Calculated properties

bare Cu(111) slab, reaction [C4H9S]* + Si(NCO)4 → NCO* + [C4H9S]Si(NCO)3 at a full inhibitor layer of butanethiol (bound by BuSH → C4H9S* + ½ H2; 6.1 per nm²), in-plane cell area 1.48 nm², pressure of the gas 10 Pa by transition-state theory on r²SCAN+rVV10 (remark: not checked against measurements; a surface atom is drawn up, over an unknown barrier; an inhibitor lifts off the surface, over an unknown barrier; from a constrained structure, not a true saddle; with estimated vibrations) => Arrhenius activation energy referenced to the adsorbed state at 250 °C 4.39 eV, log10 of the prefactor of the reaction from the adsorbed state in s⁻¹ at 250 °C 11.8, decadic logarithm of the rate coefficient in s⁻¹ for reaction out of the adsorbed state at 250 °C -30.4, log10 of the reaction probability at 250 °C -45.4
Ru(0001), with a quarter layer of O in hcp hollows (2×2), HfCl4 adsorbed on a full inhibitor layer of butanethiol (bound by BuSH → C4H9S* + ½ H2; 5.7 per nm²), 1.76 nm² cell by r²SCAN+rVV10 (remark: not checked against measurements) => molecular adsorption energy, E(surface + molecule) − E(surface) − E(molecule) -0.36 eV
(111)-oriented TiN terminated by a full monolayer of NH instead of the next plane of nitrogen, tetrakis(ethylmethylamido)hafnium adsorbed, in-plane cell area 1.47 nm², pressure of the gas 10 Pa by transition-state theory on rev-vdW-DF2//r²SCAN+rVV10 (remark: not checked against measurements) => log10(equilibrium coverage) of the molecularly adsorbed species at 250 °C, as a fraction of sites and with reactions neglected -8.7
amorphous HfO2 surface with an OH density of 6.7 nm⁻², HfCl4 adsorbed on a full inhibitor layer of imidazole (bound by imidazole + OH* → C3H3N2* + H2O; 3.3 per nm²), 1.19 nm² supercell by ωB97M-V//r²SCAN+rVV10 (remark: not checked against measurements; one patch of a glass that a learned potential made) => molecular adsorption energy, E(surface + molecule) − E(surface) − E(molecule) -2.32 eV